DFT results

Compound; System; Theory; Remark; ⁹¹Zr dipolar hyperfine term T (A∥ = a_iso + 2T) [MHz]
baddeleyite (ZrO₂); Be_Zr center, charge -1, spin 1/2, about C1 symmetry, nucleus: Zr with 7 O at 2.04 to 2.27 Å, 2.27 Å from the atom with the most spin; r²SCAN on HSE06 geometries; "this charge is never the stable one; the isotropic part lacks core polarization; in a test radical the isotropic part was over 25% off the all-electron value"; 0.52